r2SCAN+rVV10 predicts that bare Cu(111) following oxygen adsorption, 9.1 × 10¹⁴ cm⁻² O added (lateral cell area of 0.66 nm²) (remark: a rebuilt layer, which a real surface needn't reach) has a mean Bader charge before the modification, lifted surface Cu bonded to 2 O of the added atoms of -0.03 e, a final mean Bader charge on lifted surface Cu with 2 bonds to added O of 0.65 e, a mean Cu–Cu back-bond length before modification (intact bonds, lifted surface Cu bonded to 2 added O) of 2.518 angstrom and a ⟨d_Cu–Cu⟩ of intact back bonds on the modified surface (lifted surface Cu bearing 2 added O) of 2.720 angstrom.
r²SCAN predicts that a Zn atom (bonded to 4 O; 3.83 Å from the defect) at interstitial H (charge +1; as a hydroxyl; nearest metals Zn at 2.5 Å, Zn at 2.5 Å, Zn at 2.6 Å, Zn at 2.6 Å and Zn at 2.6 Å) in indium zinc oxide (amorphous, 1 In per 3 Zn) (remark: such values missed their lab check; a learned potential made the glass; includes a lasting rearrangement of the glass) has a ⁶⁷Zn quadrupolar coupling constant C_Q of 13.8 MHz and an EFG tensor asymmetry of 0.75.
r2SCAN+rVV10 gives the removal of one surface atom as Al(g) on bare Al(111) following iodine adsorption, 1.2 × 10¹⁴ cm⁻² I added (lateral cell area of 0.83 nm²) (remark: not checked against measurements; an upper bound) a lowest-energy removal cost among the sites examined, any ligands taken off the surface of 4.11 eV.
rev-vdW-DF2//r2SCAN+rVV10 gives the removal of one surface atom as HfF4(g) on initially bare amorphous HfO2 surface at an adsorbed HF coverage of 10.0 nm⁻² (lateral cell area of 1.20 nm²) (remark: not checked against measurements; a rebuilt layer, which a real surface needn't reach; an upper bound; one patch of a glass that a learned potential made) a lowest-energy removal cost among the sites examined, any ligands taken off the surface of 2.51 eV.
RPBE//rev-vdW-DF2 gives the elementary step Mo(NH2)F6* + H* → Mo(NH2)F5* + HF* on β-Mo2N(001) with mixed Mo/N termination (remark: only an estimate, as no saddle converged) an activation energy Ea (reference: reactants adsorbed separately) of 1.93 eV.
ωB97M-V//r2SCAN+rVV10 gives Ti(OMe)4 adsorbed on bare α-Al2O3(0001) (molecular adsorption, coverage 0.73 nm⁻²) (remark: not checked against measurements; counts from the monomer, though the vapour can be largely dimers) an adsorption energy, defined as E(adsorbate/surface) − E(surface) − E(free adsorbate) of -5.38 eV.
LAK predicts that cubic PtLi2Sb (space group F-43m, cubic) (at the r2SCAN equilibrium geometry) has a specific Sharvin conductance, (001) plane of 0.630 ×10¹⁵ S/m², a specific Sharvin conductance, (110) plane of 0.637 ×10¹⁵ S/m² and a specific Sharvin conductance, (111) plane of 0.662 ×10¹⁵ S/m².
rev-vdW-DF2 predicts that *CH3C(C)C(CH)CH2 → *CH3C(C)C(C)CH2 + *H over Ru(10-15) (remark: not checked against measurements) has an energy of reaction with all species adsorbed separately of -0.82 eV.
HSE06 (partly with r2SCAN force constants) + T-matrix and Boltzmann transport predicts that lead on the aluminum site (PbAl) in AlN (q = +1, defect density 1×10²⁰ cm⁻³, without phonon-carrier scattering, orientational average) (remark: the same calculation in r2SCAN missed its lab check on dopants that give free carriers; from a small supercell, whose images affect the defect strongly) has a LTC at 300 K with the defect modelled solely by its mass difference ΔM of 118 W/m-K.
HSE gives an O vacancy near the interface of Al2O3 on 4H-SiC(0001) (5.3 Å into the amorphous Al2O3 from interface 2, the C face, (000-1), of 4H-SiC against Al2O3, at a site bonded to 3 Al) (remark: one site in one model) a net spin polarization N↑ − N↓ in charge state 0 of 0.00 μB and a closest Al–Al distance across the vacancy at charge 0 of 2.48 angstrom.
CCSD(T)//ωB97X-D3(BJ) predicts that the vapor-phase conversion of TiI4 and SiH(CH3)3 into TiHI3 and SiI(CH3)3 by exchange of ligands (remark: not checked against measurements) has a molar reaction enthalpy ΔrH at T = 298 K of 80.2 kJ mol⁻¹.
r²SCAN gives a Ga atom (bonded to 5 O; 3.36 Å from the defect) at interstitial H (charge -1; as H on metal; nearest metals In at 1.8 Å, Ga at 2.7 Å, Ga at 2.7 Å, Zn at 2.8 Å and Zn at 2.9 Å) in amorphous In-Ga-Zn oxide (In:Ga:Zn = 1:3:2) (remark: such values missed their lab check; a learned potential made the glass; usually not the lowest form at this charge) a ⁷¹Ga quadrupolar coupling constant C_Q of 7.3 MHz and an EFG tensor asymmetry of 0.48.
transition-state theory on HSE06-D3(BJ)//r2SCAN+rVV10 with a ωB97M-V cluster correction gives the etch step (*O)3SiF + CH2F2(g) → (*O)2SiF2 + *OCH2F (CH2F2 breaking the Si-O back bond) on OH-terminated amorphous SiO2 (4.1 OH nm⁻²) (Si site with initial bond lengths Si-F 1.58 Å and Si-O 1.60, 1.61, 1.63 Å, breaking the 1.63 Å bond, 1.45 nm² cell) (remark: r2SCAN+rVV10 missed its lab check on barriers; a lower path may exist; one patch of a glass that a learned potential made; one site of one small amorphous model; the reference surface relaxed to a lower form; the surface is metastable, as it has a lower form) a log10 of the reaction rate per free site in s⁻¹ from the gas phase at 1 Torr and 25 °C of -37.8, a log10 of the reaction rate per free site in s⁻¹ from the gas phase at 1 Torr and 250 °C of -20.7, a log10 of the reaction rate per free site in s⁻¹ from the gas phase at 1 Torr and 600 °C of -11.4, a log10 k (k in s⁻¹, reaction from the adsorbed state, 25 °C) of -32.8, a log10 k (k in s⁻¹, reaction from the adsorbed state, 250 °C) of -13.6 and a log10 k (k in s⁻¹, reaction from the adsorbed state, 600 °C) of -3.3.
r2SCAN+rVV10//rev-vdW-DF2 gives an adlayer of atomic Cl on Si-terminated NbSi2(10-12) (1.53 nm² cell) (remark: not checked against measurements; the surface itself rearranges) an integral formation energy per adsorbate at 6.5 nm⁻², referred to gaseous Cl2 of -2.36 eV, an integral formation energy per adsorbate at 7.8 nm⁻², referred to gaseous Cl2 of -2.20 eV, an integral formation energy per adsorbate at 9.1 nm⁻², referred to gaseous Cl2 of -2.10 eV and an integral formation energy per adsorbate at 11.1 nm⁻², referred to gaseous Cl2 of -1.92 eV.
PBE0-D3(BJ)//ωB97X-D3(BJ) predicts that gas-phase WO2Br2 fragmenting into WOBr2 and atomic oxygen (remark: not checked against measurements; a ground state's spin is unsure) has a ΔE_diss(0 K) of 6.87 eV.
r²SCAN predicts that an O atom (bonded to 2 In and 1 Ga; 2.54 Å from the defect) at interstitial H (charge -1; as a hydroxyl; nearest metals Ga at 2.5 Å, In at 2.6 Å, In at 2.7 Å, Ga at 2.8 Å and In at 3.1 Å) in amorphous indium gallium zinc oxide with an atomic ratio of In:Ga:Zn = 4:1:1 (remark: not checked against measurements; a learned potential made the glass; metals trap two of the electrons, and in HSE06 such forms are almost never as stable as charge +1; includes a lasting rearrangement of the glass; without the cell's charged background, about 0.2 eV higher per unit of positive charge; with the core hole its sign may differ) has an initial-state O 1s binding energy relative to the average for oxygen in the defect-free film of 0.11 eV and a defect-induced initial-state shift in the O 1s binding energy of the same atom of 0.04 eV.
transition-state theory on HSE06-D3(BJ)//r2SCAN+rVV10 gives acetic acid adsorbed on amorphous Ta2O5 surface with an OH density of 4.7 nm⁻² (lateral cell area: 1.27 nm²) (remark: not checked against measurements; one patch of a glass that a learned potential made; the slab has a lower form) a kB T² d ln k_des/dT for molecular desorption at 250 °C of 1.46 eV, a log10 of the rate constant for non-dissociative desorption in s⁻¹ at 150 °C of 0.8, a log10 of the rate constant for non-dissociative desorption in s⁻¹ at 250 °C of 4.1, a log10 of the rate constant for non-dissociative desorption in s⁻¹ at 350 °C of 6.3 and a log10 of the rate constant for non-dissociative desorption in s⁻¹ at 450 °C of 7.9.
HSE06 on r2SCAN+rVV10 geometries predicts that Pca2_1 HfO2:(Al,Sc) with 3.12% Al and 3.12% Sc on the cation sublattice and 1.56% charge-compensating V_O on the O sublattice (σ = 0, single SQS configuration, Hf30AlScO63) (remark: not checked against measurements) has a calculated bandgap (counting any defect levels) of 5.37 eV.
ωB97M-V/SMD//B3LYP-D4 predicts that the seventh transition state in the aqueous cleavage of the Si-N bond of Si(NH2)3-NHSi(CH3)3 (a cluster model of SiCN) by H3PO4 (3 further explicit waters, etchant at 1 mol/L, associative path; at this point: H transfer) has a bond order (Wiberg) of the Si–N linkage to the departing fragment of 0.57, a net atomic charge of the silicon centre from intrinsic atomic orbitals of 1.71 e and an intrinsic atomic orbital (IAO) charge of the departing nitrogen of -0.99 e.
LAK on r2SCAN geometries predicts that an In atom (bonded to 5 O at 2.06 to 2.18 Å) in low-density a-InGaZnO4 (ρ = 5.53 g/cm³) (pristine, quenched model 8) (remark: such values missed their lab check, which had only other elements; a learned potential made the glass) has a C_Q (e²qQ/h) of ¹¹⁵In of -191 MHz.
PBEsol on HSE06 geometries gives a regular C-C bond (charge +2; 1.2 Å into the 4H-SiC from the interface at the Si face (0001) of 4H-SiC; nearest its centre are C at 0.8 Å, C at 0.8 Å and C at 2.0 Å) in a stack of atomistic model 4 of SiO2 on the basal planes of 4H-SiC (remark: atoms' shifts narrowly missed their lab check; one small model of the interface; a bond of the stack has broken) a change in initial-state C 1s binding energy caused by the defect at one atom 3.2 Å from its centre of 0.73 eV, a change in initial-state C 1s binding energy caused by the defect at one atom 3.3 Å from its centre of 0.97 eV, a change in initial-state O 1s binding energy caused by the defect at one atom 3.3 Å from its centre of 1.02 eV and a defect-induced Si 2p core-level binding energy shift (initial-state approximation, mean of 2 atoms at 3.7 Å from the defect centre) of 0.82 eV.
r²SCAN gives a Si vacancy near the interface of SiO2 on Si(001) under 1.5% biaxial compression (Δz = 2.1 Å into Si from interface 1, site with coordination 4 (all Si)) (remark: one site in one model; one charge is only metastable; not converged with the cell's size; the same calculation in HSE06 missed its lab check) a thermodynamic transition level ε(+2/+1) relative to the Si valence band maximum of -0.69 eV.
r2SCAN-D4//ωB97X-D3(BJ) gives the gas-phase ligand exchange Pt(MeCp)(CH3)3 + Al(CH3)2Cl → Pt(MeCp)(CH3)2Cl + Al(CH3)3 (remark: not checked against measurements) an enthalpy change at 298 K from the separated reactants to the singlet activated complex of step 1 of 2 of 41.2 kJ mol⁻¹.
HSE06 ΔSCF on r2SCAN+rVV10 geometries predicts that a C atom (in CHF2; bonded to H and 2 F, and to Si of the surface) of reacted CF2 (turned into CHF2 (with H from the slab, on Si)) on H–Si(111) (one Si–H bond per top-layer atom) (θ = 0.87 nm⁻²) (remark: other products may be lower) has a binding energy Eb of the carbon 1s level with respect to the vacuum level of the surface without adsorbates (calibrated to one measured line) of 293.17 eV.